Calculated properties

compound, system, functional, remark, result
amorphous HfO2 with 6.7 OH per nm², "reaction [C5H13O2Si]* + MoCl5 → Cl* + [C5H13O2Si]MoCl4* at a full inhibitor layer of trimethoxy(propyl)silane (bound by Si(nPr)(OMe)3 + H* → SiC5H13O2* + CH4O; 2.5 per nm²), 1.19 nm² cell", rev-vdW-DF2//r2SCAN+rVV10, not checked against measurements; its electronic state is in doubt; one patch of a glass that a learned potential made, reaction energy from the separated reactants to the adsorbed products 0.68 eV
clean (110) facet of W, "HfCl4 adsorbed on a full inhibitor layer of acetone (bound by acetone → C3H5O* + ½ H2; 4.7 per nm²), lateral cell area: 1.48 nm²", optB88-vdW//r2SCAN+rVV10, "not checked against measurements; the adsorbed precursor has a lower state, perhaps behind a barrier", non-dissociative adsorption energy (negative if bound) -0.56 eV